SnSi2N4 (Cc), O substituting for N (site 2 of 4), 1 in 16 by PBE0 -> theoretical highest occupied to lowest unoccupied eigenvalue gap 1.647 eV, total magnetization of the cell 1 μ_B, largest local spin magnetic moment μ_spin 0.316 μ_B
Ga2NP (Cm), neutral N vacancy (site 2 of 3), 24-atom cell by BEEF-vdW -> theoretical highest occupied to lowest unoccupied eigenvalue gap 0.000 eV
h-tungsten(VI) oxide (P6/mmm, #191), substitutional copper impurity at the tungsten site, with 16.7% copper by r2SCAN meta-GGA (remark: doubtful: a missing or small moment may come from starting with too little spin, or none) -> theoretical highest occupied to lowest unoccupied eigenvalue gap 0.000 eV
BaCaAu2As2 (P-3m1) by DFT (PBEsol) -> theoretical highest occupied to lowest unoccupied eigenvalue gap 0.000 eV